Calculated properties

r²SCAN gives an O atom (bonded to 1 In and 2 Ga; 3.45 Å from the defect) at an O vacancy (charge +2; the missing O was bonded to 2 Ga and 1 Zn; nearest metals Ga at 2.1 Å, Ga at 2.7 Å, Zn at 2.7 Å, Ga at 3.4 Å and Zn at 3.9 Å) in amorphous phase of InGaZnO₄ (270 K/ps quench) (remark: not checked against measurements; a learned potential made the glass; without the cell's charged background, about 0.2 eV higher per unit of positive charge; with the core hole its sign may differ) an initial-state O 1s core-level binding energy shift relative to the O average in the defect-free film of -0.02 eV and an initial-state contribution to the O 1s binding energy shift, referenced to the same atom with no defect present of -0.05 eV.
r²SCAN predicts that an O atom (neighbours Ga at 1.83 Å (which has 4 O), In at 2.08 Å (5 O), In at 2.08 Å (4 O); 2.09 Å from the defect) at an O vacancy holding one H (charge +1; as H on metal; the missing O was bonded to 4 In; nearest metals In at 2.1 Å, In at 2.2 Å, In at 2.3 Å, Ga at 3.3 Å and In at 3.6 Å) in amorphous In-Ga-O with In:Ga = 1:2 (remark: not checked against measurements; a learned potential made the glass; without the cell's charged background, about 0.2 eV higher per unit of positive charge; with the core hole its sign may differ) has an initial-state O 1s core-level binding energy shift relative to the O average in the defect-free film of -0.02 eV and an initial-state contribution to the O 1s binding energy shift, referenced to the same atom with no defect present of 0.36 eV.
r²SCAN gives an O atom (bonded to 1 In, 1 Ga and 1 Zn; 2.66 Å from the defect) at an O vacancy holding one H (charge -1; as H on metal; the missing O was bonded to 2 In and 2 Zn; nearest metals In at 1.7 Å, Zn at 1.9 Å, Zn at 2.0 Å, Zn at 2.6 Å and Zn at 3.3 Å) in amorphous In-Ga-Zn-O (In:Ga:Zn = 1:1:2) (remark: not checked against measurements; a learned potential made the glass; it may ionize in a larger cell; metals trap two of the electrons, and in HSE06 such forms are almost never as stable as charge +1; includes a lasting rearrangement of the glass; without the cell's charged background, about 0.2 eV higher per unit of positive charge; with the core hole its sign may differ) an initial-state O 1s core-level binding energy shift relative to the O average in the defect-free film of 0.31 eV and an initial-state contribution to the O 1s binding energy shift, referenced to the same atom with no defect present of -0.05 eV.
r²SCAN predicts that an O atom (bonded to 3 Ga; 3.34 Å from the defect) at interstitial H (charge -1; as a hydroxyl; nearest metals Ga at 2.6 Å, Ga at 2.6 Å, Ga at 2.8 Å, Ga at 2.8 Å and Ga at 2.9 Å) in amorphous-phase Ga₂O₃ (remark: not checked against measurements; a learned potential made the glass; metals trap two of the electrons, and in HSE06 such forms are almost never as stable as charge +1; without the cell's charged background, about 0.2 eV higher per unit of positive charge; with the core hole its sign may differ) has an initial-state O 1s core-level binding energy shift relative to the O average in the defect-free film of 0.05 eV and an initial-state contribution to the O 1s binding energy shift, referenced to the same atom with no defect present of -0.21 eV.